First-principles data

## Ga2TeSe4 in I4/m, selenium-site iodine
r2SCAN+rVV10 with HSE06 band edges results
remark: further charges may be stable
transition level ε(+/0) measured from the VBM: 1.58 eV
transition level ε(+/0) measured down from the CBM: 0.62 eV

## Cd4TeSe2S in I-42m, selenium vacancy defect
DD-RSH-CAM results
remark: further charges may be stable
transition level ε(2+/0) measured from the VBM: 1.36 eV
transition level ε(2+/0) measured down from the CBM: 0.64 eV